We ran DFT (r2SCAN) on FePd<sub>5</sub>(010) [No. 65] (5.7 Å thick film) and found that its DOS within ~0.2 eV of E<sub>F</sub> is 0.744 states/eV per atom, its spin polarization ratio near the Fermi energy is -35.07 % and its max. atomic spin moment m<sub>s</sub> is 3.544 μ_B. When the (100) surface of TiNbMoCo [Imm2] (9.6 Å film) is calculated with DFT (r2SCAN), the DOS within ~0.2 eV of E<sub>F</sub> is 1.090 states/eV per atom. When Ca<sub>4</sub>LaY<sub>3</sub>Ir<sub>4</sub>Zn<sub>4</sub> [No. 5] is calculated with hybrid DFT (HSE06), the atomic volume is 23.7 Å³ per atom. We ran rVV10 on IrCo(001) [No. 141] (7.4 Å thick film) and found that its vacuum work function is 5.52 eV. When Se substituting for O (site 2 of 3) in Ba2In2O5 [Ima2] (1 in 20) is calculated with hybrid DFT (HSE06), the unit-cell edge length a is 16.24 angstrom, the cell length b is 6.389 angstrom, the c is 6.153 angstrom, the avg. dopant–NN distance (2 neighbors) is 2.518 angstrom and the ΔV/V (per-atom volumes) is 4.592 %. When the (10-11) surface of Pt2Cu [R-3m] (11.6 Å film) is calculated with DFT (PBEsol), the vacuum work function is 5.63 eV. We ran DFT (r2SCAN) on a neutral vacancy on the nitrogen sublattice (V<sub>N</sub>) in Sc<sub>3</sub>N<sub>2</sub> [No. 164] (35-atom supercell) and found that its average outward movement of the atoms coordinating the defect site is 0.080 angstrom and its displacement d<sub>max</sub> of the most displaced host atom is 0.088 angstrom. When neutral phosphorus on the aluminum site (P<sub>Al</sub>) (next to 1 As and 3 P) in GaAl<sub>3</sub>P<sub>3</sub>As [No. 38] (32 atoms per supercell, pure elements as reference) is calculated with DFT (r2SCAN), the defect formation energy is 3.41 eV. When Na<sub>3</sub>Ba<sub>3</sub>PBi<sub>2</sub> [No. 189] is calculated with hybrid DFT (HSE06), the computed bandgap energy is 0.90 eV. When Zr<sub>3</sub>TaSi<sub>2</sub>(110) [No. 42] (4.5 Å thick film) is calculated with DFT (r2SCAN), the DOS within ~0.2 eV of E<sub>F</sub> is 0.878 states/eV per atom. When PtCuAl<sub>6</sub> [No. 47] is calculated with DFT-LDA, the DOS within ~0.4 eV of E<sub>F</sub> is 0.360 states/eV per atom. When SrMg2PtGe [I4mm] is calculated with DFT (r2SCAN), the DOS within ~0.2 eV of E<sub>F</sub> is 0.392 states/eV per atom. When cobalt on the iridium site (Co<sub>Ir</sub>) in BaIr<sub>2</sub>RhGa<sub>4</sub> [No. 166] (site fraction 1/8) is calculated with DFT (r2SCAN), the energy of substitution is 1.17 eV. When magnesium on the tin site (Mg<sub>Sn</sub>) in D019 Ti<sub>3</sub>Sn (site fraction 1/6) is calculated with DFT (r2SCAN), the energy of substitution is 1.83 eV. We ran HSEsol on gold on the palladium site (Au<sub>Pd</sub>) in CaMgPd<sub>2</sub>Ga<sub>2</sub> [No. 164] (site fraction 1/12) and found that its DOS within ~0.4 eV of E<sub>F</sub> is 0.342 states/eV per atom. We ran hybrid DFT (HSE06) on a neutral F interstitial in Na2MoF6 [P-31m] (27-atom cell) (remark: doubtful) and found that its computed largest spacing between adjacent energy levels near the Fermi level is 2.468 eV, its computed occupied-unoccupied gap is 1.228 eV, its net spin magnetisation per cell is 3 μ_B and its max. atomic spin moment m<sub>s</sub> is 1.734 μ_B. We ran WC on HfCo<sub>4</sub>Ge<sub>6</sub>(001) [No. 121] (12.8 Å thick film) and found that its vacuum work function is 4.87 eV. When Ca<sub>3</sub>Ag<sub>7</sub>Zn<sub>2</sub> [No. 166] is calculated with DFT (r2SCAN), the unit-cell edge length a is 5.660 angstrom, the c is 26.78 angstrom, the ρ is 6.746 g/cc, the average nearest-neighbor distance ⟨d<sub>NN</sub>⟩ is 2.839 angstrom and the shortest interatomic distance is 2.676 angstrom. When antimony on the molybdenum site (Sb<sub>Mo</sub>) in WMoS<sub>2</sub>Te<sub>2</sub> [No. 11] (site fraction 1/4) is calculated with HSE06+D3(BJ), the DOS within ~0.4 eV of E<sub>F</sub> is 0.192 states/eV per atom. When CaNiAl(010) [No. 57] (3.7 Å thick film) is calculated with DFT (PBEsol), the vacuum work function is 2.52 eV. When carbon on the boron site (C<sub>B</sub>) in Nb<sub>2</sub>RuB<sub>2</sub> [No. 128] (site fraction 1/16) is calculated with r2SCAN+SOC (remark: doubtful: it includes the strain energy of another functional's geometry), the energy of substitution is 1.42 eV. We ran DFT (PBEsol) on neutral iridium on the copper site (Ir<sub>Cu</sub>) in Ti<sub>2</sub>Ir<sub>2</sub>NiCuGa<sub>2</sub> [No. 115] (32-atom supercell) and found that its DOS within ~0.4 eV of E<sub>F</sub> is 0.611 states/eV per atom. We ran hybrid DFT (HSE06) on nickel on the iron site (Ni<sub>Fe</sub>) in Nb<sub>2</sub>FePd [No. 123] (25% Ni doping) and found that its DOS within ~0.4 eV of E<sub>F</sub> is 0.673 states/eV per atom. We ran HISS on a sheet of SiSSe [P21/c] (3 layers) (remark: doubtful: the cell may not be fully relaxed) and found that its electron affinity (EA) is 2.92 eV. We ran DFT (r2SCAN) on TaPd<sub>3</sub>(100) [No. 11] (9.5 Å thick film) and found that its vacuum work function is 4.78 eV. We ran DFT (r2SCAN) on a slab cut parallel to the (110) plane of TiVO<sub>4</sub> (~14 Å slab cut parallel to the {112} planes of the tetragonal parent structure) and found that its max. atomic spin moment m<sub>s</sub> is 1.244 μ_B. When a neutral vacancy on the platinum sublattice (V<sub>Pt</sub>) (site 1 of 4) in Ti<sub>2</sub>Pt<sub>9</sub>Zn [No. 123] (24 atoms per supercell, pure elements as reference) is calculated with hybrid DFT (HSE06) (remark: doubtful: it includes the strain energy of another functional's geometry), the defect formation energy is 2.00 eV. When neutral lead on the tellurium site (Pb<sub>Te</sub>) in Pb<sub>3</sub>SnSe<sub>3</sub>Te [No. 99] (32 atoms per supercell, pure elements as reference) is calculated with DFT-LDA (remark: doubtful: it includes the strain energy of another functional's geometry), the defect formation energy is 1.53 eV. When Ta<sub>4</sub>GaTe<sub>3</sub>SeS<sub>4</sub> [No. 160] is calculated with hybrid DFT (HSE06), the DOS within ~0.4 eV of E<sub>F</sub> is 0.401 states/eV per atom. We ran hybrid DFT (HSE06) on a slab cut parallel to the (100) plane of Ir<sub>3</sub>Co (thickness ≈ 8 Å, Fe substituted for the outermost Co) (remark: doubtful) and found that its net spin moment is 0.94 μB/atom. We ran HSEsol on SrGa<sub>5</sub> [No. 191] and found that its DOS within ~0.2 eV of E<sub>F</sub> is 0.376 states/eV per atom. We ran M05-2X on Sn substituting for Te in AgAlTe2 [I-42d] (1 in 16) and found that its computed occupied-unoccupied gap is 3.429 eV.